DFT results

[DFT (r2SCAN)] In4SbP3 [P-43m], V_In^{0} center, supercell size: 32 atoms: avg. 1NN radial relaxation around the defect (+ outward, − inward) = -0.639 Å, maximum host-atom displacement = 2.286 Å
[DFT (r2SCAN)] MgO [Fm-3m]: theoretical direct gap E_g,dir = 5.314 eV [measured: band gap 8.0 eV (probably optical gap)]